[r²SCAN] Li2ZnSiS4 in I-42m: magnetization M = 0.00 μB/atom
[r²SCAN] ZrCuKS₃ in Cmcm: magnetization M = 0.00 μB/atom
[r²SCAN] Ba8YNi in P-3m1: magnetization M = 0.04 μB/atom
[optB86b-vdW] CuCsSe in P6₃/mmc: magnetization M = 0.00 μB/atom
[PBE] strontium sulphate (SrSO₄) in Cmcm: magnetization M = 0.00 μB/atom
[r²SCAN] plumbous sulfate (PbSO₄) in I4₁/amd: magnetization M = 0.00 μB/atom
[r²SCAN+rVV10] AlVO3 in R3c: magnetization M = 0.40 μB/atom
[optB86b-vdW] BiCdSe2I in C2/m: magnetization M = 0.00 μB/atom
[r²SCAN] SnZnBa in P6₃/mmc: magnetization M = 0.00 μB/atom
[r²SCAN] LiLa2O2(AsO4) in C2: magnetization M = 0.00 μB/atom
[r²SCAN] cubic perovskite sodium trifluoroberyllate: magnetization M = 0.00 μB/atom
[r²SCAN] PbPd₂Lu in Pnma: magnetization M = 0.00 μB/atom
[PBE] TiCe₂B₅ in Pmma: magnetization M = 0.00 μB/atom
[r²SCAN+rVV10] Rb2ZrI6 in P4/mnc: magnetization M = 0.00 μB/atom
[r²SCAN] MnO₂H in C2/m: magnetization M = 0.00 μB/atom
[r²SCAN+rVV10] BaBeF4 in F-43m: magnetization M = 0.00 μB/atom
[HSE06] NbGaSr₂O₆ in I4/m: magnetization M = 0.00 μB/atom
[r²SCAN+rVV10] ordered In₀.₅Ga₀.₅S in P6₃mc: magnetization M = 0.00 μB/atom
[r²SCAN0] ordered Cs₀.₅K₀.₅CaF₃ in P4/mmm: magnetization M = 0.00 μB/atom
[r²SCAN+U+rVV10] Fe₂Cs₇Cl₁₁ in C2/m: magnetization M = 0.00 μB/atom
[r²SCAN+U] Fe₄Cu₃LuO₁₂ in Im-3: magnetization M = 0.00 μB/atom
[r²SCAN] potassium metaborate (KBO₂) in R-3c: magnetization M = 0.00 μB/atom
[PBE] L12 AuCu₃ in Pm-3m: magnetization M = 0.00 μB/atom
[r²SCAN+U] MnPbCs₂F₆ in R-3m: magnetization M = 0.00 μB/atom